DFT results

## 6H-carborundum (P6_3mc, #186), started as P63mc (form 2)
PET-OMat-S (machine-learned potential) results
relative energy vs. the P3m1 polymorph: 0.07 meV atom⁻¹

## SnSi2 (I4/mmm)
PET-MAD-S 1.6 (machine-learned potential) results
relative energy vs. the P3m1 polymorph: 435.2 meV atom⁻¹

## Zn2SSe (R3m, #160)
r²SCAN results
relative energy vs. the P3m1 polymorph: -1.51 meV atom⁻¹

## wurtzite ZnS (P63mc)
revPBE results
relative energy vs. the P3m1 polymorph: 1.88 meV atom⁻¹

## YScO3 (Pm-3m)
r²SCAN results
remark: doubtful: it includes the strain energy of another functional's geometry
relative energy vs. the P3m1 polymorph: 391.6 meV atom⁻¹

## zinc blende germanium carbide (F-43m, #216)
r²SCAN results
relative energy vs. the P3m1 polymorph: -1.06 meV atom⁻¹

## SiGe (P6_3/mmc, #194)
LDA results
remark: doubtful: it includes the strain energy of another functional's geometry
relative energy vs. the P3m1 polymorph: 257.8 meV atom⁻¹

## In2PAs (P-4m2, #115)
PBEsol results
relative energy vs. the P3m1 polymorph: -2.29 meV atom⁻¹

## CdZnS2 (P-4m2, #115)
Stillinger-Weber (force field) results
relative energy vs. the P3m1 polymorph: -6.84 meV atom⁻¹

## TiTa (Cmmm)
revPBE results
remark: doubtful: it includes the strain energy of another functional's geometry
relative energy vs. the P3m1 polymorph: -79.55 meV atom⁻¹

## CuAu-ordered InGaSb2 (P-4m2, #115)
LDA results
relative energy vs. the P3m1 polymorph: -15.42 meV atom⁻¹

## CuPt-type InGaAs2
LDA (VWN) results
remark: doubtful: it includes the strain energy of another functional's geometry
relative energy vs. the P3m1 polymorph: -13.50 meV atom⁻¹

## SnGe (P6_3/mmc, #194)
MS2 results
remark: doubtful: it includes the strain energy of another functional's geometry
relative energy vs. the P3m1 polymorph: 77.99 meV atom⁻¹

## Cd2SeTe (R3m, #160)
PBE results
relative energy vs. the P3m1 polymorph: -1.09 meV atom⁻¹

## TiNb (R-3m, #166)
LDA results
remark: doubtful: it includes the strain energy of another functional's geometry
relative energy vs. the P3m1 polymorph: 21.96 meV atom⁻¹

## CdHgSe2 (R3m)
r2SCAN+rVV10 results
relative energy vs. the P3m1 polymorph: -2.70 meV atom⁻¹